Computed values

schafarzikite-type MgSb2O4 by r2SCAN, averaged at 300 K -> mean hole mass 2.21 mₑ
ordered KSn0.5Ge0.5Sb (R3m, No. 160) by r2SCAN+rVV10, averaged at 300 K -> mean hole mass 0.36 mₑ
Tl17O7Br3 (P6_3/mmc, No. 194) by r2SCAN+rVV10, averaged at 300 K -> mean hole mass 0.82 mₑ
KBeAs (P4/nmm, No. 129) by a calculation of effective masses (r2SCAN on HSE06's structure, without spin-orbit coupling) -> mean hole mass 0.40 mₑ, density-of-states mass of the electrons 0.55 mₑ, electron mass in the lightest direction 0.30 mₑ, electron mass in the heaviest direction 0.65 mₑ, electrons' distance to the next band at their edge 0.01 eV, density-of-states mass of the holes 2.30 mₑ
Cu3Ga4AsSe6 (R3, No. 146) by r2SCAN, averaged at 300 K -> mean hole mass 0.77 mₑ
inverse spinel Mg2SnO4 (Imma) by a calculation of effective masses (r2SCAN on HSE06's structure, without spin-orbit coupling) -> mean hole mass 3.25 mₑ, density-of-states mass of the electrons 0.33 mₑ, electron mass in the lightest direction 0.32 mₑ, electron mass in the heaviest direction 0.36 mₑ, electrons' distance to the next band at their edge 2.47 eV, density-of-states mass of the holes 16.62 mₑ
molybdenum sulfide selenide (P-6m2, No. 187) by r2SCAN+D4, averaged at 300 K -> mean hole mass 0.85 mₑ
ZrSnS4 (P2/m) by a calculation of effective masses (r2SCAN on HSE06+D3's structure, without spin-orbit coupling) -> mean hole mass 0.68 mₑ, density-of-states mass of the electrons 0.50 mₑ, electron mass in the lightest direction 0.24 mₑ, electron mass in the heaviest direction 1.13 mₑ, electrons' distance to the next band at their edge 1.95 eV, density-of-states mass of the holes 1.50 mₑ